Calculated properties

Formula, Space group, Method, Volume [Å³/atom]
Au4RhMg2, "I4/mmm, tetragonal", HSE06, 18.1
Ti3MoIr2, Cmmm, PBEsol, 14.7